{"compound": "Co2 Mg1 P1", "space_group": "Pnma, #62", "method": "r2SCAN", "largest spin moment within a sphere [μB]": 1.13, "best other order less best altermagnet [meV per magnetic atom]": -2.3}